DFT results

| compound | space group | theory | D(E) averaged from about 0.2 eV below to about 0.2 eV above EF [states/eV per atom] |
|---|---|---|---|
| Hf4Ti2SiGe3 | Amm2, no. 38 | SOGGA | 0.838 |